Computed values

* NaLiAu2Pb2Te4 (P2), -3% uniaxial strain along [100]: DD-r²SCANH theoretical Eg 1.4 eV
* Cd2As2O7 (C2/c): DFT-PBEsol E_f -1.3 eV per atom
* barium europium iridium germanide (BaEuIr2Ge6) (Amm2): MACE-MPA-0 (machine-learned potential) atomic volume 21 Å3/atom
* Cs2KZrOH5 (I4mm), +0.5% uniaxial strain along [100]: DFT-r2SCAN lowest Γ-point phonon frequency excluding acoustic modes (imaginary reported as negative) 56.05 cm^-1, average high-frequency dielectric constant 2.991, long-wavelength index of refraction (isotropic average) 1.730
* ZnGeO3 (C2/c): DFT-r2SCAN mean Zn–neighbor distance (6 nearest neighbors) 2.127 Å
* BAl4As4Sb (Imm2): DFT-r2SCAN E_f -0.3 eV per atom
* intermetallic BaAu3Ga2 (P6/mmm), on the lattice of BaPd3Ga2: DFT-r2SCAN (remark: without LO-TO splitting) highest Γ-point phonon frequency 220 cm^-1
* rubidium mercury scandium fluoride (RbHgScF6) (P312): SevenNet-0 (machine-learned potential) lowest Γ-point phonon frequency excluding acoustic modes (imaginary reported as negative) 42.35 cm^-1
* Cu2GeTe3 (Imm2), -1% biaxial strain in the (010) plane: r²SCAN+SOC atomic volume 27 Å3/atom
* intermetallic In3Sn (Pmmn): rev-vdW-DF2 (remark: doubtful: it includes the strain energy of another functional's geometry) E_f 0.0 eV per atom
* calcium gallium oxide (Ca3GaO) (Pm-3m): DFT-HSE06 mean density of states in a window of roughly ±0.4 eV centred on EF 0.461 states/eV per atom
* CsVOBrCl3 (P1): DFT-PBEsol theoretical Eg 0.9 eV
* AlGa3SnSb2Te (Cm): DFT-HSE06 atomic volume 30 Å3/atom
* SrAg2Si2 (I4/mmm): DFT-PBEsol E_f -0.4 eV per atom
* iron oxide (Fe2O5) (C2/m): PET-OMat-S (machine-learned potential) (remark: not the ground state) incompressibility 66 GPa
* AgCu2SbTe4 (I-42m), +1.5% biaxial strain in the (110) plane, other dimensions held: DFT-r2SCAN lowest Γ-point phonon frequency excluding acoustic modes (imaginary reported as negative) 40.61 cm^-1